{"compound": "cubic CGaTi3", "space_group": "#221", "method": "PBEsol", "mean atomic volume [Å3/atom]": 14.0}
{"compound": "tetragonal ordered Sr2Zn0.5Cd0.5Sn2OS6", "space_group": "#81", "system": "on the lattice of Sr4ZnCdGe4O2S12", "method": "HSE06", "CBM effective mass [mₑ]": 0.27}
{"compound": "monoclinic HfS4Se2Ti2", "space_group": "#8", "system": "at 8 GPa", "method": "r2SCAN", "density of states within about 0.2 eV of the Fermi energy [states/eV per atom]": 0.138}
{"compound": "orthorhombic ordered In0.4Al0.6As0.8Sb0.2", "space_group": "#44", "method": "AM05", "remark": "doubtful: it includes the strain energy of another functional's geometry", "E_form [eV per atom]": -0.25}
{"compound": "hexagonal ordered Nb2In0.5Al0.5C", "space_group": "#187", "method": "HSE06", "density of states within about 0.2 eV of the Fermi energy [states/eV per atom]": 0.340}
{"compound": "BaIr2B2", "space_group": "I4/mmm", "method": "WC", "density of states within about 0.2 eV of the Fermi energy [states/eV per atom]": 0.255}
{"compound": "Cr", "space_group": "Im-3m", "method": "PBEsol", "density of states within about 0.2 eV of the Fermi energy [states/eV per atom]": 0.694, "average Fermi velocity [10⁵ m/s]": 5.285}
{"compound": "W2RuPt", "space_group": "Pmmm", "method": "MACE-MPA-0 (machine-learned potential)", "frequency of the lowest Γ-point optical mode (negative values denote imaginary frequencies) [cm⁻¹]": 86.60}
{"compound": "MnNi2", "space_group": "Cm", "method": "r2SCAN", "mass per unit volume [g/cm³]": 8.354, "average nearest-neighbor distance [Å]": 2.488, "a-axis length [Å]": 7.934, "b [Å]": 3.594, "c-axis length [Å]": 5.037, "β (conventional cell) [degrees]": 107.5}
{"compound": "rhombohedral O12Tl6W", "space_group": "#148", "method": "PBEsol", "mean atomic volume [Å3/atom]": 13.6}
{"compound": "tetragonal Pd5SiV", "space_group": "#123", "system": "on the lattice of TiPd5Si", "method": "PBEsol+DMFT", "max. long-lived d moment (PM state) [Bohr magnetons]": 2.089, "largest instantaneous d-shell magnetic moment [Bohr magnetons]": 2.608}
{"compound": "rhombohedral CoNiPt2Sc4", "space_group": "#166", "system": "at 8 GPa", "method": "r2SCAN", "density of states within about 0.2 eV of the Fermi energy [states/eV per atom]": 0.581}